- C1 N1 Nb1 Ti1 (space group P-6m2), P_C (next to 5 Nb), with 8.33% phosphorus: BLYP density of states within about 0.4 eV of the Fermi level 0.498 states/eV per atom
- Ag1 Cu2 Ir8 Pt1 (space group Imm2): vdW-DF-cx density of states within about 0.4 eV of the Fermi level 1.233 states/eV per atom, energy of mixing from Ir4AgCu and Ir4PtCu in the Amm2 structure -0.562 meV/atom
- F6 Na1 Ru1 (space group R-3), Rh_Ru, 1/4 substitution: PBEsol lattice constant a 5.637 Å, lattice constant c 14.51 Å, mean distance from the doped site to its 6 nearest neighbours 1.873 Å, change in volume per atom -0.504 %
- Mo2 Pd1 V3 (space group P4/mmm), (101) surface plane, slab thickness = 8.7 Å: SOGGA net moment 0.22 μB per atom
- O6 Sr1 W2 (space group C2/m), (010) surface plane, slab thickness = 13.2 Å: HSE06 electron affinity 4.08 eV
- Cu3 La2 Si1 (space group P6_3/mmc), (10-10) surface plane, slab thickness = 4.8 Å: HSE06 work function 2.39 eV
- Mo1 Re1 S3 Se1 (space group P2/m), sheet, 4-layer stack: rVV10 work function 4.47 eV
- C15 TaV2 (space group Fd-3m), Mn_Ta, 1/8 substitution: r2SCAN+rVV10 density of states within about 0.4 eV of the Fermi level 1.147 states/eV per atom, spin polarisation near the Fermi level -7.94 %, net spin moment of the cell 0.885 μB, largest spin moment on one atom 3.319 μB